Computed values

r²SCAN+rVV10 shifted to the HSE06 gap gives CrSiS<sub>3</sub> (R-3, #148) an index of refraction at 589 nm for light polarized perpendicular to the c-axis of 3.12 and a refractive index n<sub>c</sub> at 589 nm of 2.72.

r²SCAN shifted to the HSE06 gap gives KMgCl<sub>2</sub>F (P4/mmm, #123) an index of refraction at 589 nm for light polarized perpendicular to the c-axis of 1.64 and a refractive index n<sub>c</sub> at 589 nm of 1.58.

r²SCAN+rVV10 shifted to the HSE06 gap predicts that V<sub>4</sub>MoSe<sub>10</sub> (R3m, #160) has an index of refraction at 589 nm for light polarized perpendicular to the c-axis of 4.14 and a refractive index n<sub>c</sub> at 589 nm of 3.21.

r²SCAN+rVV10 shifted to the HSE06 gap gives K<sub>2</sub>N<sub>2</sub>Se (C2/c, #15) a refractive index n at 589 nm for polarisation normal to (100) of 2.28, a refractive index n<sub>c</sub> at 589 nm of 2.28 and a RI at 589 nm (along b) of 2.30.